DFT results

Task: estimate the ωB97M-V//PBE0-D3(BJ) result for the gas-phase reaction ZnMe(OMe) → ZnHMe + HCHO (remark: not checked against measurements).
Answer: reaction enthalpy ΔHr at T = 298 K 119.9 kJ/mol, reaction Gibbs energy, ΔrG, at T = 298 K and p = 1 bar 83 kJ/mol, reaction Gibbs energy, ΔrG, at T = 500 K and p = 1 bar 55 kJ/mol and reaction Gibbs energy, ΔrG, at T = 700 K and p = 1 bar 27 kJ/mol

Q: What does harmonic transition-state theory on r2SCAN+rVV10//rev-vdW-DF2 give for SiH2F(ads) → SiH2(ads) + F(ads) on the Mo(321) surface (remark: the same calculation in rev-vdW-DF2 missed its lab check on barriers)?
A: The log10 of the forward rate constant in s⁻¹ at 200 °C is 5.0, the log10 of the forward rate constant in s⁻¹ at 300 °C is 6.5, the log10 of the forward rate constant in s⁻¹ at 400 °C is 7.5 and the log10 of the backward rate constant in site⁻¹ s⁻¹ at 300 °C and unit coverages is 2.2.

Q: What does r²SCAN give for the recoil ejection of CuF from the surface of (111)-oriented copper with 9.1 × 10¹⁴ fluorine atoms/cm² added to its bare surface (kick along the outward normal to the group CuF as a whole with ligands that it shared with its neighbours, which has 9 Cu-Cu, 1 Cu-F and 2 F-Cu bonds to the surface and whose Cu lies 1.33 Å below the highest atom, 0.66 nm² cell at 0 K) (remark: this method missed its lab check on differences between elements' cohesive energies)?
A: The unrelaxed removal energy of neutral CuF (all atoms fixed) is 4.90 eV.

Task: estimate the r2SCAN+rVV10 result for HfCl4 adsorbed on a full inhibitor layer of aniline (bound by aniline → C6H6N* + ½ H2; 2.0 per nm²), less one molecule per cell, on clean Co(0001) (lateral cell area: 1.47 nm²).
Answer: shortest distance from the molecule's Cl to the surface's Co 2.47 Å, shortest distance from the molecule's Hf to the surface's Co 2.38 Å, vertical position of the precursor's Hf atom relative to the topmost non-hydrogen atom of the unperturbed layer, positive above 0.0 Å and Bader charge of the adsorbate -0.63 e

Q: What does r2SCAN with HSE06 band edges give for gadolinium at the silicon position (GdSi) in alpha-quartz SiO2 (P3221) (Δμi = 0 for all elements, relative to the elemental phases) (remark: not converged with the cell's size; the guest's 4f shell is frozen; not checked against measurements)?
A: The defect formation energy with EF halfway between the VBM and CBM is 1.27 eV and the most stable charge state with the Fermi level at midgap is -1 e.

Task: estimate the r2SCAN+rVV10 result for the reaction Hf(NMe2)4 → C8H23HfN4* + H* (by C-H scission; Hf(NMe2)4 = tetrakis(dimethylamido)hafnium) at a full inhibitor layer of aniline (bound by aniline → C6H6N* + ½ H2; 1.9 per nm²), less one molecule per cell, on clean Ru(0001) (lateral cell area: 1.57 nm²) (remark: not checked against measurements).
Answer: saddle-point energy relative to the isolated reactants -2.60 eV, barrier height measured from the adsorbed state 0.48 eV, ΔETS, inhibited minus uninhibited surface, each at its best site 0.98 eV and energy of the adsorbed products relative to the separated reactants -3.67 eV

Q: What does r2SCAN+rVV10 give for Mg/Si co-substituted wurtzite GaN with cation-site fractions of 8.33% Mg and 8.33% Si (zero external stress, random alloy modelled by one Ga40Mg4Si4N48 SQS) (remark: not checked against measurements)?
A: The a is 3.170 Å and the lattice parameter c is 5.159 Å.

Task: estimate the HSE result for chlorine at the sulfur position (ClS) in molybdenite (MoS2) (P63/mmc) (remark: a charge may not be stable; this method missed its lab check).
Answer: minimum stable charge state -1 e